First-principles data

crystal	symmetry	system	method	remark	per-interstitial energy change if relaxed from the site found by a DFT search instead [eV]
IrAl	No. 221	randomly placed interstitial N atoms, 2.8 per 100 lattice sites, initial site selected by a machine-learning potential	r²SCAN on PBEsol geometries	the interstitials may not be on their most stable site; many interstitials left their starting site	-0.04